Simulation summary

compound & space group & method & atomic volume [A^3/atom] \\
\hline
monoclinic HfZrNbGeO8 & Pm & PBEsol & 11 \\